Computed values

formula & space group & case & functional & remark & result \\
\hline
AlY$_{3}$O$_{6}$ & No. 146 & - & SevenNet-l3i5+D3(BJ) (machine-learned potential) & - & softest optical mode frequency at q = 0 (negative if unstable) 154.9 1/cm \\
InB$_{7}$N$_{8}$ & No. 8 & - & PET-MAD-S 1.6+D3(BJ) (machine-learned potential) & - & softest optical mode frequency at q = 0 (negative if unstable) 33.14 1/cm \\
SnSi$_{3}$ & No. 51 & uniaxial strain ∥ [010]: +3% & SevenNet-0 (machine-learned potential) & - & E$_{strained}$ − E$_{unstrained}$ 4.937 meV atom⁻¹; axial stress under uniaxial loading (tensile positive) 2.291 GPa \\
ScYN$_{2}$ & No. 123 & - & WC & - & bulk modulus B$_{0}$ 181 GPa \\
Bi$_{2}$LiKO$_{6}$ & No. 155 & - & HSE06@PBE & - & theoretical E$_{gap}$ 0.9 eV \\
Co1 Ga3 Tb1 & Pm-3m & - & PBE & - & atomic volume 17 Å³ per atom \\
V$_{2}$HfGeSi & No. 57 & - & PBE & - & heat of formation -0.5 eV/atom \\
hcp Hf & - & - & PBE & without LO-TO splitting & maximum zone-center phonon frequency (no LO-TO splitting) 96 1/cm \\
AgHgPd$_{2}$ & No. 12 & +1% (010) biaxial strain & PBEsol & - & atomic volume 16 Å³ per atom \\
FeCo9 & Amm2 & -2% uniaxial strain along [010] & PBE & - & DOS within ~0.2 eV of E$_{F}$ 0.935 states/eV per atom; spin polarization near the Fermi level -65.25 %; largest atomic spin magnetic moment 2.493 Bohr magnetons; E$_{strained}$ − E$_{unstrained}$ 3.614 meV atom⁻¹; axial stress under uniaxial loading (tensile positive) -5.463 GPa \\
Na$_{5}$Cl$_{4}$I & No. 123 & - & PBE & - & electron effective mass m* 0.38 m0 \\
ZrS2 & Fm-3m & - & PBE & doubtful & DOS within ~0.2 eV of E$_{F}$ 0.146 states/eV per atom \\
AuCu3-type Pb$_{3}$La & - & - & PBE & - & DOS within ~0.2 eV of E$_{F}$ 0.697 states/eV per atom \\
Sn3SiC4 & P-43m & - & r2SCAN & doubtful: it includes the strain energy of another functional's geometry & heat of formation 0.5 eV/atom \\
MoHfN$_{2}$ & No. 187 & - & PBEsol & - & heat of formation -1.1 eV/atom \\
MnFe$_{2}$ & No. 139 & uniaxial strain ∥ [110]: -3% & PBEsol & doubtful & DOS within ~0.2 eV of E$_{F}$ 1.100 states/eV per atom; average v$_{F}$ 3.229 10⁵ m/s; spin polarization near the Fermi level -9.67 %; largest atomic spin magnetic moment 1.557 Bohr magnetons; E$_{strained}$ − E$_{unstrained}$ 4.654 meV atom⁻¹; axial stress under uniaxial loading (tensile positive) -4.911 GPa \\